First-principles data

At the DFT (PBEsol) level, Cs2RuF6 (space group P-3m1) shows a second-order elastic constant C44 of 8.39 GPa, a largest local magnetic moment (spin contribution) of 1.258 μB, a VRH Poisson's ratio of 0.314, a polycrystalline longitudinal elastic wave velocity vl of 2.670 km s⁻¹, a polycrystalline transverse sound velocity of 1.391 km s⁻¹ and a Debye temperature from elastic constants of 175.4 K.